First-principles data

Task: estimate the r2SCAN result for an In atom (bonded to 5 O; 2.76 Å from the defect) at interstitial H (charge +1; as a hydroxyl; nearest metals In at 2.8 Å, Zn at 2.9 Å, In at 3.0 Å, Zn at 3.0 Å and In at 3.1 Å) in low-density amorphous InGaZnO$_{4}$ (5.24 g/cm³) (remark: not checked against measurements; a learned potential made the glass; includes a lasting rearrangement of the glass; without the cell's charged background, about 0.2 eV higher per unit of positive charge; with the core hole its sign may differ).
Answer: initial-state In 1s binding-energy shift (relative to its element's mean in the defect-free film) -0.63 eV and initial-state In 1s binding-energy shift (relative to the same atom without the defect) -0.15 eV